## TiN(100), N/Ti-terminated: C₂H₆* → 2 CH₃*
RPBE//rev-vdW-DF2 results
remark: the reactant is unbound in this method, so this means little
energy barrier for the surface reaction from the adsorbed initial state: 3.19 eV

## diamond cubic Si (#227), Nb_Si, net charge: -1, unpaired electrons: 2, free-carrier scattering omitted
r²SCAN + T-matrix and Boltzmann transport results
remark: this method missed its lab check on dopants that give free carriers; leaves out scattering by the defect's spin or reorientation
kL (300 K, defect conc. 1e17 cm⁻³): 164 W/(m K)
300 K lattice thermal conductivity at a defect density of 1E18 cm-3: 158 W/(m K)
300 K lattice thermal conductivity at a defect density of 1E19 cm-3: 129 W/(m K)
phonon thermal conductivity at 300 K and a defect density of 1 × 10²⁰ cm⁻³: 69.1 W/(m K)